Calculated properties

Formula; Space group; System; Method; Remark; Result
hydroxyl-terminated wurtzite ZnO(0001) with bridging OH at a surface density of 5.6 nm⁻²; -; "surface Zn atom (bonded to 4 O; 1.2 Å below the adsorbate-free surface's top heavy atom; one of 3 alike) beside the adsorbed product of the step O-H* + InMe2(dmp) → O-InMe(dmp)* + CH4 (dmp = 3-dimethylaminopropyl), surface concentration Γ = 0.92 nm⁻²"; HSE06 ΔSCF on r²SCAN+rVV10 geometries; "its lab check passed, but had no case like this; the slab has an unscreened polarization field; the slab's own field lowers the top's lines by roughly 0.2 eV against the substrate's; its calibration, in a metal, may not carry over; the product may have lower forms"; core-level Zn 2p3/2 binding energy (from the vacuum level of the adsorbate-free surface, calibrated to one measured line) 1024.75 eV
reaction Mo(CH2CHCH2)Cp(CO)2* → Mo(CH2CHCH2)Cp(CO)* + CO* on Mo(321) precovered with 1.8 CH2CHCH2 per nm²; -; supercell area of 1.67 nm²; r²SCAN+rVV10//rev-vdW-DF2; "the same calculation in rev-vdW-DF2 missed its lab check on clean surfaces' barriers; the layer rearranges into a higher form than its reference, and a lower one may exist; an adsorbate's ring lies on the surface, and has nearly left its metal; the search may have missed a lower arrangement of the layer"; activation barrier from the adsorbed reactant 0.41 eV
zinc-blende ZnTe; -; vacancy on the Te sublattice (VTe), total magnetic moment 1 μB for q = +1 and 0 μB for q = 0; DD-r²SCAN; "one charge is never the lowest (negative U); one vibration describes it poorly; from an extrapolated curve; such barriers missed their lab check, and real ones can be far lower"; "classical capture barrier from the configuration-coordinate curves (hole capture at charge 0) 0.01 eV; Marcus capture barrier (hole capture at charge 0) 0.03 eV"
magnesium oxide (MgO); Fm3̄m; Ga–N complex (GaMg–NO), charge +1, spin 1/2, about C2v symmetry, nucleus: Mg with 5 O at 2.04 to 2.13 Å and 1 N at 2.17 Å, 2.17 Å from the atom with the most spin, mean of 4 alike; r²SCAN on HSE06 geometries; the sign means little, as η is near 1; quadrupole coupling eQVzz/h of ²⁵Mg -1.21 MHz
the reaction Si3H8* → SiH3SiH2SiH2* + H* on Ni/Si-terminated NiSi(111) precovered with 6.9 Cl per nm²; -; 1.16 nm² cell; harmonic transition-state theory on rev-vdW-DF2; "this method missed its lab check on clean surfaces' barriers; any barrier to entering the layer is left out"; log10 of the reaction probability per collision from the gas (300 °C, if the layer doesn't block it) -2.9
intermediate formed during Al–N scission of the AlN model cluster Al(NH₂)₂(NH₃)-NHAl(NH₂)₂(NH₃) by aqueous HF; -; "3 further explicit waters, etchant at 1 mol/L, a path on which the metal first binds the new group; at this point: with the bond whole and a new group other than water on the metal"; ωB97M-V/SMD//B3LYP-D4; -; "Al-N Wiberg bond order (bond to the leaving group) 0.41; intrinsic atomic orbital charge on the central Al 1.39 e; intrinsic atomic orbital charge on the leaving N -1.00 e"
3C-silicon carbide; F4̄3m; native C interstitial (Cᵢ), 3C polytype, charge 0, D2d symmetry, local vibrational mode: the 2nd highest of 2, 2-fold degenerate; RPBE at r²SCAN's lattice; the ground state's spin is unsure; harmonic wavenumber 1015 cm-1
OH adsorbed on Ni-terminated δ-Ni2Si(100) (axes b < a < c) precovered with 13.4 Si per nm²; -; 1.05 nm² cell; RPBE//rev-vdW-DF2; "the same calculation in rev-vdW-DF2 missed its lab check on clean surfaces; the surface itself rearranges"; "formation energy (against H2O(g) and H2(g)) -1.24 eV; change in adsorption energy from the clean surface (positive if weaker) -0.98 eV"
h-BN-like ZnO with 25% Cd substitution on the cation sublattice, layers constrained to be planar; -; wz (0001) in-plane lattice, ε∥ = +1%, 1 SQS, Zn₃₆Cd₁₂O₄₈; HSE06 on r²SCAN+rVV10 geometries; not checked against measurements; energy relative to the wurtzite film 227.6 meV per formula unit
amorphous Ga-Zn oxide (Ga:Zn = 2:1); -; "O atom (neighbours Ga at 1.83 Å (which has 4 O), Ga at 1.87 Å (4 O), Zn at 1.94 Å (3 O); 2.61 Å from the defect) at interstitial H (charge -1; as H on metal; nearest metals Zn at 1.6 Å, Zn at 1.7 Å, Zn at 2.8 Å, Ga at 3.0 Å and Zn at 3.1 Å)"; r²SCAN; "not checked against measurements; a learned potential made the glass; usually not the lowest form at this charge; without the cell's charged background, about 0.2 eV higher per unit of positive charge; with the core hole its sign may differ"; "initial-state O 1s binding-energy shift (relative to its element's mean in the defect-free film) 0.11 eV; initial-state O 1s binding-energy shift (relative to the same atom without the defect) -0.39 eV"
a-SiO₂ with OH (reconstructed) + 2.8 HCl nm⁻²; -; recoil ejection of Cl from the surface, kick along the outward normal to the Cl atom, which has no covalent bonds to the surface and lies 0.25 Å below the highest atom, 1.45 nm² cell at 0 K; r²SCAN molecular dynamics; "not checked against measurements; it's an ion on the surface but leaves neutral, so this includes moving an electron; may be off, as the trajectory didn't conserve energy well; a learned potential made the glass; from the kinematics of one elastic head-on hit from behind, so not a sputtering threshold"; "minimum He ion energy to give the threshold recoil 5.15 eV; minimum Ne ion energy to give the threshold recoil 2.03 eV; minimum Ar ion energy to give the threshold recoil 1.88 eV; minimum Kr ion energy to give the threshold recoil 2.25 eV; minimum Xe ion energy to give the threshold recoil 2.80 eV; minimum electron energy to give the threshold recoil 29.5 keV"
Zn at the Σ3 (112) coherent twin (symmetric tilt about [11̄0]) in bcc W; -; replacing W, 8.13 solute atoms per nm²; PBEsol + Landauer transport; "the same calculation in r2SCAN missed its lab check on pure metals' clean boundaries; may not be converged"; "specific resistance added to the clean boundary's 0.572 fΩ m²; specific resistance 1.54 fΩ m²; mean electron reflection probability 58.6 %; Landauer conductance per area 0.3815 ×10¹⁵ S/m²"